## RhCoHfSc in F-43m
r2SCAN results
CIELAB lightness L*: 74
a* coordinate in CIELAB color space: 3
CIE b*: 4
metric chroma C*ab: 5